First-principles data

Ca4CoO6 in R-3c was studied in r2SCAN+U, where its G equals 70 GPa and its Young's modulus equals 176 GPa.
Within HSE06+D3, BiB31N32 in Imm2 is found to have a calculated bandgap energy of 1.8 eV.
La2Bi2Ti3O12 in Pc was studied in HSE06 hybrid DFT, where its calculated E_g^dir equals 3.89 eV and its calculated E_gap with SO coupling equals 3.76 eV.
Within HSE06 hybrid DFT, YRhO3 in Pnma is found to have a calculated E_g^dir of 2.63 eV and a calculated E_gap with SO coupling of 2.60 eV.
Within r2SCAN meta-GGA, TiNiAs in Pnma is found to have a bulk modulus B_0 of 177 GPa.
A (101)-oriented surface of Mg4Cd11ZnTe16 in I-42m was studied in r2SCAN meta-GGA, where its surface energy equals 0.3 J/m².
A dilute Ca dopant in Ti4GeSi3 in P21/m was studied in r2SCAN meta-GGA, where its solution energy of Ca relative to its pure element equals 0.80 eV, its E_sol(Ca) at the solubility limit equals 2.48 eV and its ΔV per Ca atom equals 12.4 Å³.
NbFeP in Pnma was studied in r2SCAN meta-GGA, where its density ρ equals 7.91 g/cm^3, its energy relative to competing phases equals -49 meV atom⁻¹, its energy of cohesion equals 5.61 eV/atom and its total DOS at the Fermi energy equals 0.26 per eV per atom.